DFT results

Task: estimate the r2SCAN meta-GGA result for a neutral H vacancy (site 3 of 5) in triclinic F4 H5 In1 N1 O1 [P-1] (24 atoms per supercell).
Answer: mean outward shift of the defect site's first shell of neighbours 0.204 Å and largest shift of a host atom 0.206 Å

Q: What does DFT (PBEsol) give for triclinic ordered Ba0.5Sr0.5CuO2 [P-1]?
A: The volume is 15 Å³/atom.

Q: What does PET-OMat-S (machine-learned potential) give for monoclinic As1 Ru1 Se1 (001) [P2_1/c] (thickness t = 11.3 Å)?
A: The surface energy is 0.8 J/m2.

Task: estimate the r2SCAN meta-GGA result for a neutral Ni vacancy in Co3Ni2O8 [C2/m] (26-atom cell, from the pure elements) (remark: doubtful).
Answer: formation energy 4.0 eV